When F_O in a-InGaZnO4 (at an O site originally bonded to Ga at 1.92 Å, Zn at 2.00 Å, Ga at 2.11 Å, In at 2.25 Å) is calculated with HSE06 (remark: a learned potential made the glass; not checked against measurements; one site in one model), the E_CBM - E(-/+) is -0.73 eV.
When F on O's site in amorphous In-Zn oxide (In:Zn = 1:5) (at an O site originally bonded to Zn at 1.96 Å, Zn at 1.99 Å, Zn at 2.01 Å, Zn at 2.09 Å) is calculated with HSE06 (relaxed in HSE06) (remark: a learned potential made the glass; not checked against measurements; one site in one model; includes a lasting rearrangement of the glass), the E_CBM - E(-/+) is -0.98 eV.
We ran DD-PBE0 on an interstitial O2 molecule in amorphous In-Ga-Zn oxide (In:Ga:Zn = 1:2:1) (at a site beside a void where it rests at charge 0 as a triplet O2 molecule, with O bonded to Zn at 2.37 Å, and O bonded to no metal) (remark: a learned potential made the glass; not checked against measurements, and a related check on crystals missed; one site in one model; includes a lasting rearrangement of the glass) and found that its E_CBM - E(2-/0) is 1.19 eV, its E_CBM - E(-/0) is 1.23 eV and its E_CBM - E(2-/-) is 1.15 eV.
We ran r2SCAN on molecular O2 trapped interstitially in an amorphous In/Ga/Zn oxide, In:Ga:Zn = 4:2:3 (mean over sites beside voids) (remark: a learned potential made the glass; not checked against measurements, and a related check on crystals missed) and found that its E_CBM - E(2-/-) is 0.13 eV, its E_CBM - E(2-/0) is 0.34 eV and its E_CBM - E(-/0) is 0.53 eV.
When interstitial O in non-crystalline In-Ga oxide of metal ratio In:Ga = 3:1 (at a site where it rests at charge 0 as a peroxide ion, with O bonded to In at 2.11 Å, In at 2.13 Å, and O bonded to In at 2.12 Å, Ga at 2.14 Å) is calculated with HSE06 (remark: a learned potential made the glass; not checked against measurements, and a related check on crystals missed; a single hole may be bound too weakly; one site in one model), the E_CBM - E(2-/-) is 1.19 eV and the E(2-/-) - E_VBM is 1.06 eV.
We ran HSE06 (relaxed in HSE06) on O interstitial in amorphous In-Ga-Zn-O (In:Ga:Zn = 5:1:6) (at a site where it rests at charge 0 as a peroxide ion, with O bonded to Zn at 2.00 Å, In at 2.18 Å, and O bonded to Zn at 2.05 Å, In at 2.20 Å, In at 2.34 Å) (remark: a learned potential made the glass; not checked against measurements, and a related check on crystals missed; one site in one model; includes a lasting rearrangement of the glass) and found that its E_CBM - E(-/0) is 0.62 eV, its E_CBM - E(2-/-) is 1.28 eV, its E(2-/0) - E_VBM is 1.33 eV, its E(-/0) - E_VBM is 1.66 eV and its E(2-/-) - E_VBM is 1.00 eV.
We ran DD-PBE0 on self-trapped holes (a peroxide at charge +2) in amorphous In-Ga-Zn oxide (In:Ga:Zn = 5:1:3) (on atoms within a few Å of an O site at the top of the valence band, originally bonded to Zn at 2.00 Å, In at 2.09 Å, In at 2.14 Å) (remark: a learned potential made the glass; not checked against measurements, and a related check on crystals missed; a single hole may be bound too weakly; one site in one model) and found that its E_CBM - E(+/2+) is 1.21 eV, its E_CBM - E(0/+) is 1.88 eV, its E(+/2+) - E_VBM is 1.74 eV and its E(0/+) - E_VBM is 1.07 eV.
When Cl on O's site in amorphous In-Ga-Zn oxide (In:Ga:Zn = 10:1:1) (at an O site originally bonded to In at 2.01 Å, In at 2.12 Å, In at 2.14 Å) is calculated with HSE06 (remark: a learned potential made the glass; not checked against measurements; one site in one model), the E_CBM - E(-/+) is -0.81 eV.
When interstitial H in non-crystalline Ga-Zn oxide of metal ratio Ga:Zn = 5:1 (mean over sites) is calculated with DD-PBE0 (remark: a learned potential made the glass; not checked against measurements; some of its traps are shallow in r2SCAN, and may ionise in a larger cell), the E_CBM - E(-/+) is 0.34 eV and the (+1/-1) charge transition level below the conduction band minimum, after any downhill hop in each charge state is 0.35 eV.
We ran DD-PBE0 on an interstitial O2 molecule in amorphous In-Ga-Zn oxide (In:Ga:Zn = 3:2:1) (at a site beside a void where it rests at charge 0 as a triplet O2 molecule, with O bonded to no metal, and O bonded to no metal) (remark: a learned potential made the glass; not checked against measurements, and a related check on crystals missed; one site in one model) and found that its E_CBM - E(2-/0) is 0.87 eV, its E_CBM - E(-/0) is 0.96 eV and its E_CBM - E(2-/-) is 0.79 eV.
We ran rev-vdW-DF2 on substitutional Re on the B site (Re_B) in freestanding monolayer h-BN (remark: the conduction band edge is a weakly bound state; such values missed their lab check) and found that its E_CBM - E(0/+) is 3.23 eV and its E_CBM - E(-/0) is 0.31 eV.
We ran r2SCAN on V_O in amorphous Ga-Zn-O (Ga:Zn = 1:5 at. ratio) (150-atom sample no. 3) (remark: a learned potential made the glass; not checked against measurements; the RPA puts such levels lower in energy) and found that its energy of the conduction band minimum relative to the (+2/0) transition level, between each charge state's most favourable site is 0.02 eV.
We ran HSE06 (relaxed in HSE06) on H interstitial in amorphous In-Ga-Zn-O (In:Ga:Zn = 2:1:3) (162-atom sample no. 5) (remark: a learned potential made the glass; not checked against measurements; the RPA puts such levels lower in energy) and found that its Ec − E(+1/-1) between the ground-state sites of the two charge states (q = -1: hydride only) is -0.91 eV and its energy of the conduction band minimum relative to the (+1/-1) transition level, between each charge state's most favourable site is -0.80 eV.
We ran HSE06 (relaxed in HSE06) on interstitial H in non-crystalline In-Zn oxide of metal ratio In:Zn = 1:2 (mean over samples) (remark: a learned potential made the glass; not checked against measurements; the RPA puts such levels lower in energy) and found that its Ec − E(+1/-1) between the ground-state sites of the two charge states (q = -1: hydride only) is -1.06 eV.
We ran r2SCAN on molecular O2 trapped interstitially in an amorphous In/Ga/Zn oxide, In:Ga:Zn = 1:3:6 (at a site beside a void where it rests at charge 0 as a triplet O2 molecule, with O bonded to Zn at 2.32 Å, and O bonded to no metal) (remark: a learned potential made the glass; not checked against measurements, and a related check on crystals missed; one site in one model) and found that its E_CBM - E(-/0) is 0.86 eV.
When an O vacancy occupied by a single H atom in amorphous In-Ga-Zn-O (In:Ga:Zn = 1:1:4) (mean over sites) is calculated with r2SCAN (remark: a learned potential made the glass; not checked against measurements; the RPA puts such levels lower in energy; some of its traps are shallow in r2SCAN, and may ionise in a larger cell), the E_CBM - E(-/+) is -0.90 eV and the (+1/-1) charge transition level below the conduction band minimum, after any downhill hop in each charge state is -0.95 eV.
We ran DD-PBE0 on interstitial O in amorphous In-Ga-Zn oxide (In:Ga:Zn = 2:1:1) (at a site where it rests at charge 0 as a peroxide ion, with O bonded to Ga at 2.05 Å, In at 2.49 Å, In at 2.60 Å, and O bonded to In at 2.15 Å, In at 2.21 Å) (remark: a learned potential made the glass; not checked against measurements, and a related check on crystals missed; one site in one model; includes a lasting rearrangement of the glass) and found that its E_CBM - E(2-/0) is 1.11 eV and its E(2-/0) - E_VBM is 2.05 eV.
We ran HSE06 on interstitial O in non-crystalline In-Ga oxide of metal ratio In:Ga = 1:1 (at a site where it rests at charge 0 as a peroxide ion, with O bonded to Ga at 1.91 Å, In at 2.34 Å, and O bonded to In at 2.13 Å, In at 2.28 Å) (remark: a learned potential made the glass; not checked against measurements, and a related check on crystals missed; a single hole may be bound too weakly; one site in one model; includes a lasting rearrangement of the glass) and found that its E_CBM - E(-/0) is 0.95 eV, its E_CBM - E(2-/-) is 1.45 eV, its E(-/0) - E_VBM is 1.85 eV and its E(2-/-) - E_VBM is 1.35 eV.
We ran HSE06 on O_i in amorphous In2O3 (at a site where it rests at charge 0 as a peroxide ion, with O bonded to In at 2.13 Å, and O bonded to In at 2.11 Å, In at 2.17 Å) (remark: a learned potential made the glass; not checked against measurements, and a related check on crystals missed; the RPA puts such levels lower in energy; one site in one model; includes a lasting rearrangement of the glass) and found that its E_CBM - E(2-/0) is 0.46 eV.
When O interstitial in amorphous In-Ga-Zn-O (In:Ga:Zn = 3:1:1) (at a site where it rests at charge 0 as a peroxide ion, with O bonded to In at 2.16 Å, In at 2.26 Å, In at 2.42 Å, and O bonded to In at 2.23 Å, In at 2.30 Å, In at 2.35 Å) is calculated with HISS (remark: a learned potential made the glass; not checked against measurements, and a related check on crystals missed; a single hole may be bound too weakly; one site in one model), the E_CBM - E(-/0) is 0.43 eV, the E_CBM - E(2-/-) is 1.24 eV, the E(-/0) - E_VBM is 2.80 eV and the E(2-/-) - E_VBM is 1.98 eV.
We ran r2SCAN on interstitial O in amorphous In-Ga-Zn oxide (In:Ga:Zn = 2:3:1) (at a site where it rests at charge 0 as a peroxide ion, with O bonded to Ga at 1.89 Å, In at 2.37 Å, and O bonded to Ga at 1.94 Å, In at 2.20 Å) (remark: a learned potential made the glass; not checked against measurements, and a related check on crystals missed; a single hole may be bound too weakly; one site in one model) and found that its E_CBM - E(-/0) is 0.50 eV, its E_CBM - E(2-/-) is 0.98 eV, its E(-/0) - E_VBM is 0.85 eV and its E(2-/-) - E_VBM is 0.37 eV.
When substitutional N at the O site in a-InGaZnO with In:Ga:Zn = 1:1:2 (at an O site originally bonded to Ga at 1.90 Å, Zn at 2.08 Å, In at 2.09 Å, Zn at 2.25 Å) is calculated with HISS (remark: a learned potential made the glass; not checked against measurements, and a related check on crystals missed; one site in one model), the E_CBM - E(-/+) is 1.92 eV and the E(-/+) - E_VBM is 1.45 eV.
When N_O in a-Ga2O3 (at an O site originally bonded to Ga at 1.83 Å, Ga at 1.93 Å, Ga at 1.95 Å) is calculated with HSE06 (remark: a learned potential made the glass; not checked against measurements, and a related check on crystals missed; a single hole may be bound too weakly; one site in one model), the E_CBM - E(0/+) is 1.41 eV, the E_CBM - E(-/0) is 1.84 eV, the E(0/+) - E_VBM is 2.26 eV and the E(-/0) - E_VBM is 1.82 eV.
We ran r2SCAN on interstitial O in non-crystalline In-Ga oxide of metal ratio In:Ga = 2:1 (at a site where it rests at charge 0 as a peroxide ion, with O bonded to In at 2.18 Å, In at 2.23 Å, In at 2.26 Å, and O bonded to In at 2.17 Å, In at 2.43 Å, In at 2.56 Å) (remark: a learned potential made the glass; not checked against measurements, and a related check on crystals missed; the RPA puts such levels lower in energy; one site in one model) and found that its E_CBM - E(2-/0) is 0.63 eV.